DFT results

When SrFe2F6 (C2/m) is calculated with r2SCAN+U, the calculated energy band gap is 2.76 eV. When CuSnF₆ (C2/c, #15) is calculated with HSE06, the calculated energy band gap is 4.41 eV. We ran r2SCAN+U+rVV10 on Cd3MnCl8 (R-3m) and found that its maximum spin moment within an atomic sphere is 4.52 Bohr magnetons. We ran r²SCAN on NbCoRh₂ (P4/mmm, #123) and found that its shortest Co–Rh bond length is 2.68 Å and its shortest Nb–Rh bond length is 2.68 Å. When V₂WMoC₃ (Cm, #8) is calculated with r²SCAN, the carbon 2p occupation number per atom is 3.3 and the DOS-weighted average of E − EF over occupied C 2p states is -5.35 eV. We ran HSE06 on AgInGa₂Cl₈ (P-3, #147) and found that its calculated energy band gap is 4.73 eV. When MgHfPtZn (F-43m) is calculated with r²SCAN, the K/G is 2.84, the longitudinal speed of sound is 4.16 km/s, the transverse sound velocity is 2.04 km/s, the average elastic wave velocity vm is 2.29 km/s, the θD is 266 K and the κ_min is 0.70 W/mK. When HfNb2B4 (Immm) is calculated with r²SCAN, the nearest-neighbour spacing d(B–B) is 1.84 Å, the shortest Nb–B bond length is 2.40 Å and the shortest Hf–B bond length is 2.48 Å. When La₄AgAuN (Cmcm, #63) is calculated with r²SCAN, the Fermi-level density of states is 0.94 per eV per atom. We ran r²SCAN on Mg₅HfIr₆ (Cmmm, #65) and found that its average volume per atom is 15.2 Å3/atom. We ran r²SCAN on Na₂PO₂N (Cmc2₁, #36) and found that its conduction-band density-of-states effective mass is 0.51 m_e, its effective DOS Nc (T = 300 K) is 9.3e+18 per cm³, its energy separation to the next conduction band is 3.02 eV, its effective mass of holes is 8.0 m_e, its hole density-of-states effective mass is 11 m_e and its effective DOS Nv (T = 300 K) is 8.9e+20 per cm³. We ran r²SCAN on Y2Ir5GeB2 (P4/mbm) and found that its absorptive part ε2 of the interband dielectric function averaged from 800 to 2500 nm is 26.